| Compound | Space group | Case | measured | Method | Remark | Result |
|---|---|---|---|---|---|---|
| Li2SnGeTe4 | Fmm2, No. 42 | - | - | r2SCAN meta-GGA | doubtful: the gap is so narrow that the bands may be crossed or inverted | calculated VBM–CBM gap 0.14 eV |
| Hf2ZrTi3N6 | C2/m, No. 12 | under uniaxial strain of +1.6% in the [100] direction | - | r2SCAN meta-GGA | - | a 5.498 Å; unit-cell edge length b 9.342 Å; lattice parameter c 5.344 Å; density ρ 8.697 g cm⁻³; average nearest-neighbor distance 2.176 Å; shortest Hf–X distance (X in the first shell) 2.224 Å |
| BaAu2Zn2 | I4/mmm, No. 139 | - | - | DFT (PBEsol) | - | bulk modulus 68 GPa |
| CuGeF6 | P-1, No. 2 | biaxial ε_∥ = -1.5%, (001) plane | - | DFT (PBEsol) | - | lowest zone-center optical phonon frequency (negative if imaginary) 109.2 cm^-1 |
| Sr5SSe4 | I4/mmm | at 4 GPa | - | DFT (PBEsol) | without LO-TO splitting | ω_max(Γ) 250 cm^-1 |
| Ti4C2GeCd | P-6m2, No. 187 | - | - | DFT (PBEsol) | - | second-order elastic constant C33 265.2 GPa; second-order elastic constant C44 75.51 GPa; Poisson's ratio (Hill) 0.238; isotropic aggregate V_P 6.656 km s⁻¹; v_t (polycrystal) 3.901 km s⁻¹; θ_D from elastic constants 537.2 K |
| Hf2C | P-3m1, No. 164 | lattice parameters set to Ta2C values | - | HSE06 hybrid DFT | - | average DOS within approximately ±0.2 eV of the Fermi level 0.353 states/eV per atom; ⟨v_F⟩ 4.654 10⁵ m/s |
| ScRuCo2C | P4/mmm, No. 123 | biaxial ε_∥ = -2%, (001) plane | - | HSE06 hybrid DFT | doubtful | atomic volume 11.7 A^3/atom |
| HfNb2Mo3 | Amm2 | on the lattice of TiNb2Mo3 | - | HSE06 hybrid DFT | - | average DOS within approximately ±0.2 eV of the Fermi level 0.726 states/eV per atom |
| Ag2InAlS2Se2 | C2 | - | - | r2SCANh | - | calculated VBM–CBM gap 2.00 eV |
| Na2CuAg3Cl6 | C2 | -1.2% biaxial strain in the (100) plane | - | HSE06 hybrid DFT | - | calculated VBM–CBM gap 2.73 eV |
| CaF2 | Fm-3m, No. 225 | under uniaxial strain of -2% in the [110] direction | unstrained CaF2 (fluorite, Fm-3m): electronic permittivity 2.044 (200 K), refractive index 1.434 (visible light) | r2SCAN meta-GGA | - | lowest zone-center optical phonon frequency (negative if imaginary) 252.6 cm^-1; mean clamped-ion dielectric constant 2.197; polarization-averaged long-wavelength refractive index 1.482 |